Calculated properties

a free-standing (001) film of 6 cation layers cut from tetragonal (P42/nmc) ZrO2, indexed on a 3.6 × 3.6 × 5.2 Å cell, with 1 NH3 taken up on each face per 26 Å² cell
functional: r2SCAN+rVV10
remark: not checked against measurements; the film left that phase as it relaxed, and what it became depends on the search; sensitive to the arrangement of H
vacuum-level difference ΔE_vac between the two sides (absolute value): 0.03 eV

unsupported 6-cation-layer (010) slab cleaved from ferroelectric o-HfO₂ (Pca21), polar axis ∥ c, double-sided HF adsorption at 2 per 26 Å² per face
functional: r2SCAN+rVV10
remark: not checked against measurements; sensitive to the arrangement of H
vacuum-level difference ΔE_vac between the two sides (absolute value): 0.00 eV
ionisation potential shift relative to the clean slab (measured from the bulk valence band maximum, averaged over the two faces): 0.04 eV